Simulation summary

Task: estimate the PBEsol result for TiTaNb₃C₄ [Cm].
Answer: volume 12.0 Å^3/atom

Task: estimate the PBEsol result for the UCrO₄(001) surface [P2₁/c] (5.3 Å thick layer) (remark: doubtful).
Answer: DOS within ~0.2 eV of EF 0.833 states/eV per atom and DOS spin polarization near EF 99.98 %

Task: estimate the HSE06 result for VW₃N₄ [Pmm2].
Answer: DOS within ~0.4 eV of EF 0.421 states/eV per atom

Task: estimate the HSE06 result for the (001) surface of CaV2O6 [C2/c] (5.6 Å film).
Answer: valence band maximum below the vacuum level 9.42 eV

Task: estimate the rVV10 result for Pt on the Ni site (next to 4 Mn and 8 Ni) in MnFe₂Pd₄Ni₅ [P4/mmm] (with 20% platinum).
Answer: DOS within ~0.4 eV of EF 0.879 states/eV per atom, DOS spin polarization near EF -35.65 %, total magnetic moment per cell 13.73 μ_B and maximum spin magnetic moment on a single atom 3.361 μ_B

Task: estimate the LDA result for the Np₂Pd₂In(100) surface [P4/mbm] (7.5 Å thick layer) (remark: not the ground state).
Answer: total magnetic moment per atom 1.60 Bohr magnetons per atom

Q: What does LDA give for a (11-20) film of CdInSbSe (~9 Å thick, indexed on the ordered crystal's axes, outermost Sb replaced by As)?
A: The valence band maximum below the vacuum level is 5.33 eV.

Task: estimate the PBEsol result for RuPtZnAl [F-43m].
Answer: volume 13.5 Å^3/atom

Q: What does r²SCAN give for a neutral P vacancy in ordered ScP₀.₅As₀.₅ [P6₃/mmc] (32-atom supercell, elemental reference states)?
A: The formation energy is 3.76 eV.

Q: What does PBEsol give for a neutral K interstitial in K2AuSb [Cmcm] (32-atom cell, from the pure elements) (remark: doubtful)?
A: The formation energy is 1.23 eV.

Task: estimate the HSE06+D3(BJ) result for a sheet of TiTe₂ [P6₃mc] (2-layer slab).
Answer: DOS within ~0.2 eV of EF 0.310 states/eV per atom

Task: estimate the SevenNet-l3i5 (machine-learned potential) result for BaSr₈Ca₄ [I4/m] (remark: without LO-TO splitting).
Answer: highest-frequency Γ mode without LO–TO splitting 118 cm^-1

Q: What does HSE06 give for the Y₄SeS₂(11-20) surface [R-3m] (3.8 Å thick layer) (remark: doubtful: it includes the strain energy of another functional's geometry)?
A: The surface energy σ is 1.06 J m⁻².

Q: What does PBEsol give for a (100) film of CrCo₅ (≈7-Å-thick layer, film plane {110} in the underlying cubic frame, outermost Co exchanged for Rh) (remark: doubtful)?
A: The calculated electronic band gap is 0.00 eV.

Q: What does r²SCAN give for K on the Ba site in BaCuGe₃ [I4mm] (substitution level 1/5)?
A: The lattice constant a is 4.508 Å, the cell length c is 10.32 Å, the ⟨dNN⟩ (dopant site, 18-fold coordination) is 3.468 Å and the volumetric strain based on volume per atom is -0.966 %.

Q: What does HSE06 give for NaCa₂NTe [C2/m]?
A: The volume is 22.3 Å^3/atom.